Computed values

tetragonal Zr$_2$Si (space group I4/mcm), 0.2 at% Si above stoichiometry / RPBE + dilute-defect thermodynamics (remark: the same calculation in r2SCAN missed its lab check on diffusion in compounds; a lower path may exist) / effective activation energy for Si-vacancy-mediated diffusion in the basal plane at 300 °C (formation + migration): 9.11 eV / apparent basal-plane diffusion activation energy at 300 °C, Si antisite–vacancy complex mechanism, formation plus migration: 4.14 eV / apparent basal-plane diffusion activation energy at 300 °C, Zr antisite–vacancy complex mechanism, formation plus migration: 13.78 eV / Q$_{eff}$ for basal-plane diffusion via divacancies at 300 °C, E$_f$ + E$_m$: 7.51 eV / E$_a$,eff(Si_i, basal, 300 °C), formation + migration: 3.54 eV / E$_a$,eff(Zr_i, basal, 300 °C), formation + migration: 7.05 eV
the reaction CH3CHC(O)CHCHCHCH* → CH3CHC(O)CHCHCHC* + H* on Ir(111) / RPBE//rev-vdW-DF2 (remark: not checked against measurements) / ΔE$_{rxn}$ (species adsorbed separately): 0.01 eV
gaseous SbH2F, name: fluorodihydridoantimony / ωB97M-V//ωB97X-D3(BJ) / cation energy change on optimisation from the neutral molecule's geometry (cation isomerises): -0.93 eV
the gas-phase dissociation Si(SiH3)3 → Si(SiH3)2 + SiH3 / r²SCAN-D4//ωB97X-D3(BJ) (remark: not checked against measurements) / BDE(0 K): 2.82 eV
zinc-blende Si$_{0.5}$Ge$_{0.5}$, Ag$_{i}$ diffusion, an ordered alloy, path: the lowest for long-range travel, charge +1 / r²SCAN (remark: not checked against measurements) / migration barrier at a hydrostatic volumetric strain of -1.5%: 0.415 eV / migration barrier at a hydrostatic volumetric strain of +1.5%: 0.362 eV / lowest migration barrier over all orientations under -2% biaxial strain in the (001) plane: 0.439 eV / lowest migration barrier over all orientations under +2% biaxial strain in the (001) plane: 0.347 eV / migration energy at -1% strain under uniaxial stress along [110], most favorable orientation: 0.382 eV / migration energy at +1% strain under uniaxial stress along [110], most favorable orientation: 0.362 eV
the reaction Ru(C6H6)(chd)* → Ru(C6H6)* + chd* on Ru(0001) precovered with 7.5 H per nm², 1.59 nm² cell, chd: 1,3-cyclohexadiene / optB88-vdW//rev-vdW-DF2 (remark: the same calculation in rev-vdW-DF2 missed its lab check on clean surfaces' barriers; only an estimate, as no saddle converged) / forward activation barrier from the adsorbed reactant: 3.23 eV / E$_{TS}$ relative to the gas-phase reactant: 1.69 eV
amorphous multicomponent oxide with In, Ga and Zn cations in a mole ratio of 4:2:3, In atom (neighbours O at 2.14, 2.19, 2.19, 2.19, 2.21 and 2.22 Å; nearest metal Zn at 3.28 Å; 3.43 Å from the defect) at interstitial H (charge 0; as H on metal; nearest metals Zn at 1.8 Å, In at 2.0 Å, Zn at 3.1 Å, In at 3.1 Å and Zn at 3.1 Å) / LAK on r²SCAN geometries (remark: a learned potential made the glass; the structure isn't a minimum in HSE06; the isotropic part lacks core polarization; this form is never the stable one in HSE06) / a$_{iso}$(¹¹⁵In): -53.6 MHz / ¹¹⁵In A-tensor principal value (smallest by absolute value): -52.5 MHz / middle eigenvalue of the In-115 hyperfine matrix (ordered by magnitude): -53.1 MHz / strongest principal hyperfine coupling to the indium-115 nucleus: -55.1 MHz
loss of one O atom from adsorbed CH$_2$C(O)CHN(CH$_2$)CH$_2$O to the Cu(111) surface, leaving CH$_2$N(CH$_2$)CHC(CH$_2$)O* and O* / harmonic transition-state theory on RPBE//rev-vdW-DF2 / 200 °C forward rate constant, log10(k/s⁻¹): 6.0 / 300 °C forward rate constant, log10(k/s⁻¹): 7.2 / 400 °C forward rate constant, log10(k/s⁻¹): 8.0 / log10 of the site-normalized backward rate constant in s⁻¹ at unit coverages, 300 °C: 11.9
O_Ni defect 0.5 Å beneath the Ni/Si-terminated (111) surface of NiSi, lattice parameters b < a < c, O moves off the lattice site on relaxation / r²SCAN+rVV10 on rescaled rev-vdW-DF2 geometries (remark: the same calculation in rev-vdW-DF2 missed its lab check on pure metals; reference state: a whole plane shifted sideways, so it may depend on the slab's size) / segregation energy E$_{seg}$ with respect to the same type of site at a depth of 4.0 Å (negative if this site is favoured): -2.06 eV
MoOI adsorbed on Si-terminated hexagonal MoSi2(10-11) / r²SCAN+rVV10//rev-vdW-DF2 (remark: the same calculation in rev-vdW-DF2 missed its lab check) / ΔE$_{ads}$ (negative for stable adsorption): -5.57 eV / formation energy w.r.t. Mo(s) + HI(g) + H$_2$O(g) + H$_2$(g): -2.34 eV
lone Cs atom on free-standing graphene with a 4-vacancy cluster comprising one C site and its three adjacent sites, at the highest point of the minimum-energy path through the sheet / r²SCAN+rVV10 / vertical distance from the sheet midplane: 0.12 Å / net Bader charge of Cs: 0.90 e / shortest cesium–carbon distance: 2.51 Å / sheet deformation energy: 4.09 eV
tetragonal CuAl$_2$ (space group I4/mcm), Mn on the Al site, rich conditions defined by equilibrium with the elemental solids or by vacancy formation energies falling to zero, other intermetallic or compound phases disregarded / PBEsol on r²SCAN geometries (remark: not checked against measurements) / E$_{sol}$(Mn), Cu-rich, μ_Mn = E$_{bulk}$(Mn): 0.51 eV / E$_{sol}$(Mn), Al-rich, μ_Mn = E$_{bulk}$(Mn): 0.77 eV
hexagonal ScPtIn (space group P$\bar{6}$2m), at the r2SCAN equilibrium geometry / r²SCAN + SOC + Boltzmann transport with a constant mean free path (remark: not checked against measurements) / three-axis average of the transverse orbital MR at a field-mean free path product of 100 T nm: 0.82 % / three-axis average of the transverse orbital MR at a field-mean free path product of 1000 T nm: 21 % / three-axis-averaged longitudinal orbital magnetoresistance at Bλ = 100 T·nm: 0.33 % / three-axis-averaged longitudinal orbital magnetoresistance at Bλ = 1000 T·nm: 7.7 %
2H-WSe$_2$, Ge on the Se site / HSE / trap level E$_t$ − E$_v$ (0/-1): 0.48 eV / trap depth E$_c$ − E$_t$ (0/-1): 1.03 eV / trap level E$_t$ − E$_v$ (-1/-2): 1.15 eV / trap depth E$_c$ − E$_t$ (-1/-2): 0.36 eV
cubic C (space group Fd$\bar{3}$m), complex of interstitial C and interstitial C, charge -1, spin 1/2, about C1 symmetry, nucleus: C with 4 C at 1.49 to 1.58 Å, 4.11 Å from the atom with the most spin / r²SCAN on HSE06 geometries (remark: in a test radical the isotropic part was over 25% off the all-electron value) / carbon-13 contact hyperfine coupling: 55.7 MHz / anisotropic ¹³C HFC A$_{aniso}$ (A∥ = A$_{iso}$ + 2A_aniso): 4.13 MHz
the gas-phase dissociative electron attachment e⁻ + tBuF → tBu⁻ + F, parent molecule: tert-butyl fluoride / ωB97M-V//ωB97X-D3(BJ) (remark: not checked against measurements) / thermodynamic threshold energy at 0 K: 5.12 eV
H-decorated O vacancy near the interface of amorphous HfO$_2$ on amorphous In$_3$GaZn$_2$O$_8$, 5.1 Å into the a-HfO$_2$ from interface 1 / HISS (remark: one site in one model; the passivant doesn't stay bonded at the defect; the same calculation in HSE06 missed its lab check) / (+3/+1) charge transition level above the VBM of amorphous In$_3$GaZn$_2$O$_8$: 2.98 eV
hydroxylated monoclinic ZrO$_2$($\bar{1}$11) with 4.5 bridging OH nm⁻², reaction C4H9S* + H2O → BuSH + OH* at a full inhibitor layer of butanethiol (bound by BuSH + OH* → C4H9S* + H2O; 3.0 per nm²), A = 1.33 nm² per cell / r²SCAN+rVV10 / ΔZPE‡ relative to the separated reactants: -0.02 eV
fluorine-terminated (0001) surface of α-quartz SiO$_2$ (9.7 F atoms per nm²), etch step (*O)SiF3 + COF2(g) → *OCOF + SiF4(g) (COF2 breaking the last Si-O back bond; once the site has reacted with 1 HF), simulation cell of 1.44 nm² / transition-state theory on r²SCAN+rVV10 (remark: this method missed its lab check on barriers) / log₁₀[r(1 Torr, 25 °C)/s⁻¹] for reaction from the gas phase (r per free site): -38.2 / log₁₀[r(1 Torr, 250 °C)/s⁻¹] for reaction from the gas phase (r per free site): -22.3 / log₁₀[r(1 Torr, 600 °C)/s⁻¹] for reaction from the gas phase (r per free site): -13.6 / log10 of the forward rate constant (s⁻¹) at 25 °C, starting from the adsorbed reactant: -31.9 / log10 of the forward rate constant (s⁻¹) at 250 °C, starting from the adsorbed reactant: -14.2 / log10 of the forward rate constant (s⁻¹) at 600 °C, starting from the adsorbed reactant: -4.8
gaseous SiF2(NH3), name: amminedifluorosilicon / PBE0-D3(BJ)//ωB97X-D3(BJ) (remark: not checked against measurements) / vertical IE: 8.67 eV / adiabatic ionization energy (AIE): 7.87 eV
bare wurtzite ZnO(10-10), ordered monolayer of the phosphonic acid C12H27O3P (R-PO(OH)2 → RPO3H* + H*, R = dodecyl, H* on a surface anion), 2.39 molecules per nm², 2 per cell / rev-vdW-DF2 (remark: this kind of calculation missed its lab check; such tilts were far too large) / mean polar angle of the tail axes w.r.t. the surface normal: 65 deg
a-HfO$_2$ (6.7 OH/nm²), reaction Ru(tmm)(CO)3 → Ru(tmm)(CO)2* + CO (Ru(tmm)(CO)3 = tricarbonyl(trimethylenemethane)ruthenium) at a full inhibitor layer of bis(dimethylamino)dimethylsilane (bound by SiMe2(NMe2)2 + H* → SiC4H12N* + C2H7N; 1.7 per nm²), less one molecule per cell,, 10 Pa gas pressure, 1.19 nm² cell / transition-state theory on rev-vdW-DF2//r²SCAN+rVV10 (remark: not checked against measurements; a spectator ligand has slipped on or left its metal; one patch of a glass that a learned potential made; with estimated vibrations) / E$_a$(from adsorbed state, 250 °C) in the Arrhenius rate law: 1.87 eV / log10[k(250 °C)/s⁻¹] for the adsorbed precursor state reacting: -4.9 / decadic logarithm of the reverse reaction rate constant, k in s⁻¹, at 250 °C: 5.1 / log10 of the reaction probability at 250 °C: -15.0
wurtzite GaN, complex of a vacant Ga site and Si on the Ga site, charge 0, spin 1, about C1 symmetry, nucleus: N with 3 Ga at 1.92 to 1.93 Å, with the most spin / r²SCAN on HSE06 geometries (remark: the ground state is unsure; in a test radical the isotropic part was over 25% off the all-electron value) / ¹⁴N Fermi contact hyperfine constant: 29.6 MHz / dipolar hyperfine coupling T of ¹⁴N (A∥ = A$_{iso}$ + 2T): 18.2 MHz
hydroxyl-covered (0001) face of alpha-Al$_2$O$_3$ with 15.3 bridged OH groups/nm², band of the Al-O stretch of OH bonded to two Al and Hf (mixed with the motion of the slab's own bonds; bend of OH bonded to two Al; the lower in wavenumber of 2 such; one mode per cell) at the reacting site after the step O-H* + O-HfCl3* → (O)2HfCl2* + HCl (earlier: HfCl4 binds at O-H and loses Cl as HCl), in-plane cell area of 1.4 nm² / GGA-PBEsol (remark: not checked against measurements; the product may have lower forms; less sure, as it couples to atoms that were held; rough, from few k-points) / integrated IR absorption intensity per cell, summed over both in-plane polarisations: 20 km/mol
loss of one H atom from adsorbed (CH$_3$)$_3$CNH to the W(110) surface, leaving (CH$_3$)$_3$CN* and H* / RPBE//rev-vdW-DF2 / forward activation barrier from the adsorbed reactant: 0.31 eV
Al in place of one Ir atom 2.3 Å below the Al/Ir-terminated IrAl(110) surface / rev-vdW-DF2 / height of Al relative to the top atomic plane of the clean surface: -1.96 Å / off-site displacement of Al: 0.38 Å / Al–Ir NN distance: 2.62 Å / distance of the aluminum atom from the nearest neighboring aluminum atom: 2.70 Å / net Bader charge of Al: 1.47 e / greatest distance moved by a host atom: 0.30 Å
borophosphosilicate glass with three B and two P to 14 Si (modelled as Si28B6P4O75), one HF molecule / rev-vdW-DF2 on r²SCAN+rVV10 geometries (remark: not checked against measurements; the glass is a bond-switching model; for the intact gas, which may also react with the glass) / median permeation barrier over 5 cells (highest point on the lowest-barrier path through the glass, relative to the free gas): -0.02 eV / median diffusion activation energy E$_D$ (5 cells, maximum along the most favourable pathway through the glass, measured from the most stable site): 0.73 eV
polar orthorhombic (Pca21) ZrO$_2$ with Al on 6.25% of the cation sites and compensating vacancies on 1.56% of the O sites, zero pressure, one Zr$_{30}$Al$_2$O$_{63}$ SQS / HSE (remark: not checked against measurements) / bulk modulus K (VRH): 192 GPa / G$_{VRH}$: 85 GPa
gaseous Zn(CF3)Cl / PBE0-D3(BJ) / dipole moment μ: 0.34 D / HOMO level: -9.30 eV / computed E$_{LUMO}$ − E$_{HOMO}$: 8.02 eV / zero-point energy (ZPE): 38.7 kJ mol⁻¹ / entropy at 298 K and standard pressure: 344 J/(mol K) / harmonic wavenumber of the strongest infrared band: 1104 1/cm
amorphous multicomponent oxide with In, Ga and Zn cations in a mole ratio of 3:2:1, nearest metal to an H on metal at interstitial H (charge -1) / LAK on r²SCAN geometries (remark: such values missed their lab check, which had only other elements; a learned potential made the glass; some sites aren't minima in HSE06; most sites probably have a lower form) / ¹¹⁵In NMR quadrupolar coupling magnitude abs(C_Q), averaged over 4 In sites: 278 MHz / lower end of the range of ¹¹⁵In C_Q magnitudes at 4 indium sites: 179 MHz / max. absolute ¹¹⁵In QCC (C_Q, 4 In sites): 468 MHz / 1σ variation over 4 In sites in the unsigned ¹¹⁵In NMR quadrupolar coupling C_Q: 131 MHz
elementary step *IrCl(CO)$_3$ + *SiCl$_3$ → *Ir(CO)$_3$ + *SiCl$_4$ on the Si-terminated (011) surface of IrSi (b < a < c setting) / optB88-vdW//rev-vdW-DF2 (remark: the same calculation in rev-vdW-DF2 missed its lab check; the surface itself rearranges; only an estimate, as no saddle converged) / E$_a$ relative to separately adsorbed reactants: 1.73 eV
gas-phase dissociative electron attachment e⁻ + GaH2(OtBu) → GaH(OtBu) + H⁻ / B2GP-PLYP-D3(BJ)//ωB97X-D3(BJ) (remark: not checked against measurements) / thermodynamic threshold energy at 0 K: 2.76 eV